Calculated properties

| formula | system | method | remark | result |
|---|---|---|---|---|
| amorphous InGaZnO4 with a low mass density of 5.24 g cm⁻³ | hydroxyl's H at interstitial H (charge -1; with two electrons trapped on metals) | LAK on r²SCAN geometries | such values missed their lab check, which had only other elements; a learned potential made the glass; some sites may ionize in a larger cell; some sites aren't minima in HSE06; most sites include a lasting rearrangement of the glass; most sites are probably less stable than at charge +1 | size of the quadrupole coupling C_Q of ²H (mean over the 3 sites where its O is bonded to 3 In) 0.256 MHz; mean magnitude of the ²H quadrupolar coupling constant C_Q over the 6 sites whose O is bonded to 1 In and 1 Ga 0.239 MHz; mean magnitude of the ²H quadrupolar coupling constant C_Q over the 6 sites whose O is bonded to 1 In and 1 Zn 0.286 MHz; mean magnitude of the ²H quadrupolar coupling constant C_Q over the 3 sites whose O is bonded to 1 In and 2 Zn 0.267 MHz |
| amorphous In-Ga oxide (In:Ga = 2:1) | hydroxyl's H at interstitial H (charge +1) | LAK on r²SCAN geometries | such values missed their lab check, which had only other elements; a learned potential made the glass; some sites include a lasting rearrangement of the glass | mean magnitude of the ²H quadrupolar coupling constant C_Q over 8 sites 0.212 MHz; unsigned quadrupolar coupling C_Q of the ²H nucleus, lowest value among 8 sites 0.152 MHz; max. absolute ²H QCC (C_Q, 8 sites) 0.274 MHz; spread (1 s.d.) in the absolute value of the nuclear quadrupole coupling constant C_Q of ²H among 8 sites 0.046 MHz; size of the quadrupole coupling C_Q of ²H (mean over the 3 sites where its O is bonded to 3 In) 0.213 MHz; mean magnitude of the ²H quadrupolar coupling constant C_Q over the 3 sites whose O is bonded to 1 In and 2 Ga 0.210 MHz |
| amorphous oxide with a metal composition of In:Ga:Zn = 2:2:1 | hydroxyl's H at interstitial H (charge -1; with two electrons trapped on metals) | HSE06 on r²SCAN geometries | such values missed their lab check, which had only other elements; a learned potential made the glass; some sites may ionize in a larger cell; some sites aren't minima in HSE06; some sites include a lasting rearrangement of the glass; most sites are probably less stable than at charge +1 | mean magnitude of the ²H quadrupolar coupling constant C_Q over 32 sites 0.237 MHz; unsigned quadrupolar coupling C_Q of the ²H nucleus, lowest value among 32 sites 0.115 MHz; max. absolute ²H QCC (C_Q, 32 sites) 0.313 MHz; spread (1 s.d.) in the absolute value of the nuclear quadrupole coupling constant C_Q of ²H among 32 sites 0.043 MHz; size of the quadrupole coupling C_Q of ²H (mean over the 4 sites where its O is bonded to 2 In) 0.246 MHz; mean magnitude of the ²H quadrupolar coupling constant C_Q over the 4 sites whose O is bonded to 2 In and 1 Ga 0.250 MHz |
| amorphous indium-zinc oxide (2:1 In:Zn) | H on metal at interstitial H (charge -1) | HSE06 on r²SCAN geometries | such values missed their lab check, which had only other elements; a learned potential made the glass; some sites aren't minima in HSE06; most sites probably have a lower form | mean magnitude of the ²H quadrupolar coupling constant C_Q over 8 sites 0.055 MHz; unsigned quadrupolar coupling C_Q of the ²H nucleus, lowest value among 8 sites 0.035 MHz; max. absolute ²H QCC (C_Q, 8 sites) 0.085 MHz; spread (1 s.d.) in the absolute value of the nuclear quadrupole coupling constant C_Q of ²H among 8 sites 0.018 MHz; size of the quadrupole coupling C_Q of ²H (mean over the 4 sites where it's bonded to 2 In) 0.050 MHz; size of the quadrupole coupling C_Q of ²H (mean over the 3 sites where it's bonded to 1 In and 1 Zn) 0.063 MHz |